Computed values

MgHg2CdTe4 in I-42m / r2SCAN and r2SCAN+rVV10 / largest Pockels coefficient 13.5 pm/V / largest n3r 357 pm/V / largest n3r over the permittivity along the field 23.7 pm/V
monoclinic ordered SnSe₀.₂₅S₀.₇₅ in Pm, no. 6 / r2SCAN and r2SCAN+rVV10 / largest Pockels coefficient 3.48 pm/V / largest n3r 165 pm/V / largest n3r over the permittivity along the field 5.80 pm/V
tetragonal ordered Cd₀.₅Zn₀.₅Se in P4̄m2, no. 115 / r2SCAN and r2SCAN+rVV10 / largest Pockels coefficient 3.61 pm/V / largest n3r 59.8 pm/V / largest n3r over the permittivity along the field 6.12 pm/V
orthorhombic ordered Mg₀.₅Zn₀.₅Te in Pmn2₁, no. 31 / r2SCAN and r2SCAN+rVV10 / largest Pockels coefficient 2.83 pm/V / largest n3r 45.0 pm/V / largest n3r over the permittivity along the field 5.03 pm/V
Al2SbP in I-42d / r2SCAN and r2SCAN+rVV10 / largest Pockels coefficient 1.10 pm/V / largest n3r 29.9 pm/V / largest n3r over the permittivity along the field 2.75 pm/V
WMo2Se6 in P3m1 / r2SCAN and r2SCAN+rVV10 / largest Pockels coefficient 0.14 pm/V / largest n3r 7.84 pm/V / largest n3r over the permittivity along the field 0.59 pm/V
monoclinic diindium trisulfide (In₂S₃) in Cm, no. 8 / r2SCAN and r2SCAN+rVV10 / largest Pockels coefficient 20.1 pm/V / largest n3r 391 pm/V / largest n3r over the permittivity along the field 9.74 pm/V
MgHgCd2Se4 in I-42m / r2SCAN and r2SCAN+rVV10 / largest Pockels coefficient 7.24 pm/V / largest n3r 119 pm/V / largest n3r over the permittivity along the field 10.4 pm/V
Ca2In2O5 in Ima2 / r2SCAN meta-GGA / largest Pockels coefficient 2.51 pm/V / largest n3r 19.4 pm/V / largest n3r over the permittivity along the field 1.42 pm/V
hexagonal ordered MoSe₀.₅S₁.₅ in P6̄m2, no. 187 / r2SCAN and r2SCAN+rVV10 / largest Pockels coefficient 0.06 pm/V / largest n3r 3.52 pm/V / largest n3r over the permittivity along the field 0.23 pm/V
KNdGeS4 in P21 / r2SCAN and r2SCAN+rVV10 / largest Pockels coefficient 3.11 pm/V / largest n3r 32.8 pm/V / largest n3r over the permittivity along the field 2.95 pm/V
orthorhombic InAlP₂Se₈ in P222, no. 16 / r2SCAN and r2SCAN+rVV10 / largest Pockels coefficient 3.91 pm/V / largest n3r 44.0 pm/V / largest n3r over the permittivity along the field 6.21 pm/V